Simulation summary

* NiAl (space group No. 221), kink in the [11̄1]-oriented step on the (110) surface, unreconstructed, from the vicinal (10 7 -2) surface with kinks 11.6 Å apart and terraces 8.5 Å wide, the sort of kink that has 0.5 fewer Al atoms than the crystal and its terraces would have, mean over the Al atoms with 8 neighbours within 2.98 Å: GGA-PBEsol atomic shift from the bulk-truncated position perpendicular to the vicinal plane (positive toward the vacuum) -0.06 Å, average change from bulk in the lengths of bonds to neighboring atoms -0.8 %